Calculated properties

Task: estimate the DFT-PBEsol result for the Na2HgSnSe4(100) surface (I-4) (13.5 Å thick film).
Answer: electron affinity 4.23 eV